Computed values

Crystal  Space group  System  Functional  Remark  Result
Mo2C  Pbcn  Au migration by the vacancy mechanism, on Mo's site, paired with a vacancy of Mo, axes a < c < b  r2SCAN  -  Bader charge of Au in the lowest-energy configuration -0.21 e; local magnetic moment on Au in the most stable configuration 0 μ_B; ground-state relaxation volume -2.3 Å^3; nearest gold-carbon separation in the lowest-energy state 2.23 Å; nearest gold-molybdenum separation in the lowest-energy state 2.75 Å
Au atom inserted into amorphous W64B20N16  -  largest-void insertion with ionic relaxation, mean of the per-site values  r2SCAN  a learned potential made the glass  Bader charge of Au at rest -0.92 e; Bader volume of Au at rest 18.5 Å^3; magnetic moment of Au at rest 0 μ_B; separation of the gold atom from its closest neighbor in the relaxed state 2.44 Å
hexagonal tungsten monocarbide (WC)  P-6m2, No. 187  Au diffusion by exchange with a vacancy, on the W sublattice, in a pair with one W vacancy  r2SCAN  -  Bader charge on Au at the saddle point -0.03 e; m_Au at the TS 0 μ_B; defect relaxation volume in the saddle-point configuration 2.2 Å^3; minimum Au-C distance at the transition state 2.11 Å; minimum Au-W distance at the transition state 2.54 Å
Au atom inserted into amorphous Ru72B28  -  largest-void insertion with ionic relaxation, mean of the per-site values  r2SCAN  a learned potential made the glass  Bader charge of Au at rest -0.39 e; Bader volume of Au at rest 16.8 Å^3; magnetic moment of Au at rest 0 μ_B; separation of the gold atom from its closest neighbor in the relaxed state 2.35 Å